## rhombohedral Mo2VC2(11-20) slab (space group R-3m, rhombohedral), 5.9 Å slab
DFT-r2SCAN results
calculated band gap: 0.00 eV

## tetragonal GdCsTe4(100) slab (space group P4/nbm, tetragonal), 10.2 Å slab
DFT-r2SCAN results
calculated band gap: 1.06 eV

## scheelite-type ZrSiO4, In incorporated on the Si sublattice (InSi), substituted fraction x = 1/10
optB88-vdW results
M_tot per cell: 0.999 μ_B
largest atomic spin magnetic moment: 0.077 μ_B

## rhombohedral AlB3N4 (space group R3m, rhombohedral)
DFT-r2SCAN results
formation enthalpy: -1.14 eV atom⁻¹

## monoclinic AgCuNa10As4 (space group P2/m, monoclinic)
PET-OMat-S (machine-learned potential) results
formation enthalpy: -0.38 eV atom⁻¹

## tetragonal AlPt2Co3 (space group P4/mmm, tetragonal)
MACE-MPA-0 (machine-learned potential) results
volume per atom: 13.0 Å3/atom

## tetragonal Sn4AgPt3Ba2 (space group P-4m2, tetragonal)
HISS results
N(E) within ~0.4 eV of E_F: 0.396 states/eV per atom

## Na2Ge3P3 (space group P-1), Te substituting for P (site 3 of 3), 1 in 18
MGGAC results
calculated largest E_g near the Fermi energy: 1.665 eV
calculated energy of the lowest unoccupied state relative to the highest occupied state: 0.000 eV

## cubic PdPtCa2(110) slab (space group Fm-3m, cubic), 9.7 Å slab
optB88-vdW results
surface energy γ: 0.99 J/m²

## tetragonal Ni2PdCo (space group P4/mmm, tetragonal), Mn incorporated on the Co sublattice (MnCo), substituted fraction x = 1/8
DFT-r2SCAN results
N(E) within ~0.4 eV of E_F: 0.975 states/eV per atom
spin polarization P close to the Fermi level: -66.07 %
M_tot per cell: 30.86 μ_B
largest atomic spin magnetic moment: 3.614 μ_B

## tetragonal CrW8(100) slab (space group I4/mmm, tetragonal), 9.4 Å slab
DFT-PBEsol results
calculated band gap: 0.00 eV

## trigonal ordered Hf0.5Zr0.5S1.75Se0.25 (space group P3m1, trigonal), P incorporated on the S sublattice (PS) (site 1 of 7), substituted fraction x = 1/28
PET-OMat-S+D3(BJ) (machine-learned potential) results
substitution energy: 2.59 eV

## rhombohedral ordered AlP0.4As0.4Sb0.2(11-20) slab (space group R3m, rhombohedral), 6.0 Å slab
DFT (LDA) results
remark: doubtful: the gap is so narrow that the bands may be crossed or inverted
calculated band gap: 0.10 eV

## monoclinic ordered Mg0.5Zn0.5SiSbAs (space group C2, monoclinic)
DFT-r2SCAN results
polycrystalline transverse sound velocity: 2.707 km s⁻¹
Debye temperature derived from elastic moduli: 304.7 K

## rhombohedral VTiO3 (space group R32, rhombohedral)
DFT-HSE06 results
calculated largest E_g near the Fermi energy: 1.100 eV
calculated energy of the lowest unoccupied state relative to the highest occupied state: 1.100 eV
largest atomic spin magnetic moment: 2.011 μ_B

## tetragonal SnPt9Mn2 (space group P4/mmm, tetragonal), neutral Pt monovacancy (VPt) (site 4 of 4), 24-atom supercell, elemental reference states
MACE-MPA-0 (machine-learned potential) results
formation energy: 1.02 eV

## orthorhombic SrCO3(110) slab (space group Ama2, orthorhombic), 10.7 Å slab
DFT-HSE06 results
E_vac − E_CBM: 1.07 eV

## AgScCdAl (space group Pmmm)
PET-MAD-S 1.6 (machine-learned potential) results
volume per atom: 19.2 Å3/atom

## orthorhombic AgAu2(100) slab (space group Pnma, orthorhombic), 8.7 Å slab
r2SCAN+SOC results
surface energy γ: 1.15 J/m²

## CaMnF6 (space group R-3)
mBEEF results
largest atomic spin magnetic moment: 2.762 μ_B

## CsCuZnSe2 (space group Cmme), neutral Cu interstitial, 30-atom cell, from the pure elements
DFT-HSE06 results
remark: doubtful: it includes the strain energy of another functional's geometry
formation energy: 2.03 eV

## tetragonal TaAgO3(100) slab (space group P4/mbm, tetragonal), 5.5 Å slab
r2SCAN+rVV10 results
remark: doubtful: it includes the strain energy of another functional's geometry
surface energy γ: 1.20 J/m²

## orthorhombic Pt3W (space group Pmmn, orthorhombic), neutral W-on-Pt antisite (WPt) (site 2 of 2), simulation box of 32 atoms
DFT-r2SCAN results
avg. 1NN radial relaxation around the defect (+ outward, − inward): -0.019 Å
largest host-atom relaxation distance: 0.065 Å

## monoclinic CrTl2AgCl6 (space group C2/m, monoclinic)
DFT-PBEsol results
volume per atom: 23.9 Å3/atom